Simulation summary

The recoil ejection of Cl from the surface of initially bare TiN(100), then modified (N replaced by 3 Cl: 2.8 per nm²) (kick along the outward normal to the Cl atom, which has 2 Cl-Ti bonds to the surface and is outermost, 0.71 nm² cell at 0 K) was studied in r2SCAN molecular dynamics (remark: not checked against measurements; the fragment may still share charge with the slab where its flight was stopped), where its outward E_kin of Cl after escape (estimate for 6.832 eV recoil) equals 0.03 eV.
Within r2SCAN molecular dynamics, the recoil ejection of Cl from the surface of Cl-terminated Si(111) (one Cl per surface Si atom) (kick 25° from the outward normal at a random open azimuth to the Cl atom, which has 1 Cl-Si bond to the surface and is outermost, 1.15 nm² cell at 0 K) (remark: not checked against measurements) is found to have an outward E_kin of Cl after escape (estimate for 5.496 eV recoil) of 0.34 eV and an outward E_kin of Cl after escape (estimate for 6.545 eV recoil) of 1.29 eV.
The recoil ejection of Cl from the surface of Cl-terminated Ge(111) (one Cl per surface Ge atom) (PKA: outermost Cl with 1 Cl–Ge bond to the surface, direction: outward normal, cell: 1.25 nm², temperature: 0 K) was studied in r2SCAN molecular dynamics (remark: not checked against measurements), where its outward E_kin of Cl after escape (estimate for 3.943 eV recoil) equals 0.06 eV and its outward E_kin of Cl after escape (estimate for 5.2 eV recoil) equals 1.50 eV.
The recoil ejection of Cl from the surface of hydroxylated monoclinic HfO2(-111), with 2.3 terminal OH and 2.3 bridging OH per nm², then modified (OH replaced by Cl: 0.8 per nm²) (kick along the outward normal to the Cl atom, which has 3 Cl-Hf bonds to the surface and is outermost, 1.31 nm² cell at 0 K) was studied in r2SCAN molecular dynamics (remark: not checked against measurements; the fragment may still share charge with the slab where its flight was stopped), where its outward E_kin of Cl after escape (estimate for 6.254 eV recoil) equals 0.15 eV.
Within r2SCAN molecular dynamics, the recoil ejection of Cl from the surface of initially bare Mo(110), then modified (added Cl: 3.6 per nm²) (kick along the outward normal to the Cl atom, which has 3 Cl-Mo bonds to the surface and is outermost, 0.84 nm² cell at 0 K) (remark: not checked against measurements) is found to have an outward E_kin of Cl after escape (estimate for 4.735 eV recoil) of 0.15 eV and an outward E_kin of Cl after escape (estimate for 6.561 eV recoil) of 2.01 eV.